Simulation summary

In1 Li1 S1 Se1 (I2_12_12_1) / r²SCAN / ε(0): 8.0
Sr2Hf3O8 (C2/m), at 3 GPa / r²SCAN / ε(0): 13.4
w-BN (P63mc), +1.12% shear strain between [1-100] and [11-20] / PBEsol / ε(0): 6.8; vs experimental value: unstrained BN (cubic): static permittivity = 7.1 (polycrystal, 298 K, hot-pressed compact of crystallites, infrared reflectivity oscillator analysis)
Ca4 N6 Sb1 Ta1 (C2) / PBEsol (remark: doubtful) / ε(0): 41.4
cadmium selenogallate (CdGa2Se4) (P-42m), on the lattice of CdGa2S4 / r²SCAN / ε(0): 9.6; vs experimental value: unstrained CdGa2Se4 (I-4): static permittivity = 8.2 (along c)
Al2 Ga1 In3 P6 (P-4m2) / PBEsol / ε(0): 12.5
S4 Te1 Zn5 (Imm2) / r²SCAN / ε(0): 9.2
NaBO2 (Cc) / PBEsol / ε(0): 4.1
Ca2 I1 N1 (P6_3/mmc), at 1 GPa / PBEsol / ε(0): 14.3
cubic aluminium arsenide, +1% biaxial strain in the (111) plane / r²SCAN / ε(0): 10.3; vs experimental value: unstrained AlAs (zincblende, F-43m): static permittivity = 10.1 (298 K)
K4 O6 S1 Se1 (P3m1), -1% biaxial strain in the (0001) plane / PBEsol / ε(0): 10.0
Ga4 S5 Se3 (P1) / PBEsol (remark: doubtful) / ε(0): 12.7
As1 B4 P2 Sb1 (Pmm2) / PBEsol (remark: doubtful) / ε(0): 10.7
Ga1 Li2 Lu1 S4 (I-4) / PBEsol / ε(0): 7.4
As1 Ba1 Mg2 Sb3 Sr3 (Cm) / PBEsol (remark: doubtful) / ε(0): 16.5
Al1 F6 Rh1 (R-3), -3% uniaxial strain along [1-100] / r²SCAN / ε(0): 5.1
KAsS2 (P-3m1) / PBEsol / ε(0): 164.7
I1 Li6 O5 Sb1 (F-43m) / PBEsol / ε(0): 9.5
Cd2Mg4SOTe4 (C2) / PBEsol (remark: doubtful) / ε(0): 10.6
Cs1 Rb1 Se1 Zn1 (F-43m) / PBEsol / ε(0): 20.8
S1 Se2 Zn3 (Cc) / PBEsol / ε(0): 9.9
Ca2 O4 Pd1 (Cmmm) / LDA / ε(0): 10.3
B2 Ba1 Ge1 O6 (R-3), +1.5% uniaxial strain along [0001] / r²SCAN / ε(0): 9.8
Bi3 Ge2 O10 Sb1 (P1) / PBEsol / ε(0): 30.0